Compound & Symmetry & System & Functional & Remark & Result \\
\hline
YRu4As10P2 & P1 & - & SevenNet-l3i5 (machine-learned potential) & - & volume per atom 18 Å^3/atom \\
Sr-Mg-Pt-Zn compound SrMgPt₂Zn & I-4m2, No. 119 & Zn_Mg⁰ defect, 25-atom supercell & DFT-PBEsol & - & near-Fermi-level density of states (DOS, window half-width ≈ 0.4 eV) 0.354 states/eV per atom \\
Ti6InBi & Amm2 & neutral Bi vacancy, 32-atom cell & DFT (r2SCAN) & doubtful: the average over energy may be far from the value at the Fermi level itself, and can even change the other way & near-Fermi-level density of states (DOS, window half-width ≈ 0.4 eV) 1.236 states/eV per atom \\
Pb5Se3Te2 & Immm & - & hybrid DFT (HSE06) & - & a 4.458 Å; lattice constant b 6.331 Å; lattice constant c 22.31 Å; mass per unit volume 8.060 g/cm³; average nearest-neighbor distance 3.112 Å; shortest interatomic distance 3.065 Å \\
lanthanum bismuth oxide (LaBiO₄) & P2₁/c, No. 14 & - & hybrid DFT (HSE06) & - & calculated E_LUMO − E_HOMO 2.400 eV \\
Hf3ZrO & P1 & neutral O interstitial, 30-atom cell & DFT-PBEsol & - & near-Fermi-level density of states (DOS, window half-width ≈ 0.4 eV) 0.598 states/eV per atom \\
Pd5Ni & R32 & (10-10) surface, 8.1 Å film & vdW-DF2 & - & near-Fermi-level density of states (DOS, window half-width ≈ 0.2 eV) 1.583 states/eV per atom; degree of spin polarisation around E_F -58.01 %; maximum spin magnetic moment on a single atom 1.065 Bohr magnetons \\
silicon phosphide & R3m, No. 160 & two-dimensional structure, 2-layer & HSE12 & - & electron affinity 4.2 eV \\